- SiHCH3* → SiCH3* + H* on Mo(110): rev-vdW-DF2 (remark: this method missed its lab check; the saddle is mainly another motion than the bond's breaking) E_a from the adsorbed reactant 0.25 eV
- reaction RuH* + H* → Ru* + H2* on Ru/Si-terminated CsCl-type RuSi(110): optB88-vdW//rev-vdW-DF2 (remark: the same calculation in rev-vdW-DF2 missed its lab check; a lower path, on which other bonds change too, may exist) activation barrier from reactants adsorbed at infinite separation 1.35 eV
- amorphous mixed oxide of indium, gallium and zinc in the atomic proportions 1:3:2, O atom (bonded to 2 Ga and 1 Zn; 3.33 Å from the defect) at an O vacancy holding one H (charge +1; as H on metal; the missing O was bonded to 2 In and 1 Ga; nearest metals Ga at 1.8 Å, In at 2.1 Å, In at 2.2 Å, Ga at 3.1 Å and Ga at 3.2 Å): LAK on r2SCAN geometries (remark: such values missed their lab check; a learned potential made the glass) ¹⁷O QCC (C_Q) -3.94 MHz
- bare Pnma-NiSi(010) (shortest cell edge along b), C atom (bonded to H and 2 C, and to Ni of the surface) of intact adsorbed hexafluoroacetylacetone (enol), coverage 0.89 × 10¹⁴ cm⁻²: r2SCAN ΔSCF on r2SCAN+rVV10 geometries (remark: not checked against measurements; the thin slab distorts; the surface is metastable, as it has a lower form) core-level C 1s binding-energy shift (relative to C bonded to H and 2 C in gaseous Hhfac, after adding the adsorbate-free surface's work function) -2.39 eV, initial-state part of the C 1s shift (relative to C bonded to H and 2 C in gaseous Hhfac, after adding the adsorbate-free surface's work function) 0.62 eV, final-state (screening) part of the C 1s shift (relative to C bonded to H and 2 C in gaseous Hhfac, after adding the adsorbate-free surface's work function) -3.01 eV
- N occupying the oxygen site in amorphous 3:1:2 In-Ga-Zn oxide, on O site, pre-defect bond distances to Ga/In/In = 1.80/2.07/2.24 Å: HSE06 (relaxed in HSE06) (remark: a learned potential made the glass; not checked against measurements, and a related check on crystals missed; one site in one model) donor level (0/+) below E_c 0.14 eV, acceptor level (-/0) below E_c 0.55 eV, transition level (-/+) above E_v 1.94 eV, donor level (0/+) above E_v 2.15 eV, acceptor level (-/0) above E_v 1.73 eV
- clean monoclinic WO3(001) substrate after SiCl4 adsorption, molecular adsorbate, areal density 0.92 nm⁻²: r2SCAN+rVV10 deformation energy of the substrate 0.04 eV, distortion energy of the adsorbate, E_dist,ads 0.02 eV, interaction energy of the deformed adsorbate and surface -0.61 eV, nonlocal vdW term of the adsorption energy -0.39 eV, change in zero-point energy upon adsorption 0.02 eV, highest-frequency harmonic mode of the adsorbate 623 1/cm
- polar Pca2₁ phase of Hf0.5Zr0.5O2 with 9.38 cat.% Mn and compensating vacancies on 4.69% of O sites, zero stress, single Zr15Hf14Mn3O61 SQS, homogeneous polarization switching via the tetragonal phase: HSE06 on r2SCAN+rVV10 geometries (remark: not checked against measurements; the tetragonal structure is distorted; the reversed state isn't stable) kinetic barrier to reach the tetragonal polymorph 10.2 meV per formula unit
- an isolated pair of neutral Cl and Pb atoms, lowest electronic state found, classical scattering by the repulsive part of the potential, by centre-of-mass energy: scalar-relativistic MP2 (remark: not checked against measurements) momentum transfer cross-section σ_mt at a collision energy of 100 eV 4.67 Å², momentum transfer cross-section σ_mt at a collision energy of 300 eV 2.85 Å², momentum transfer cross-section σ_mt at a collision energy of 1000 eV 1.53 Å²